formula; symmetry; functional; E_form [eV per atom]
LaSbAs; P4/nmm; r2SCAN+rVV10; -1.04
MnVO4; C2/c; r2SCAN+U+rVV10; -2.19
TaSi2N4; P-6m2; DFT (PBE); -0.98
ZrWZn; Imma; DFT (PBE); -0.06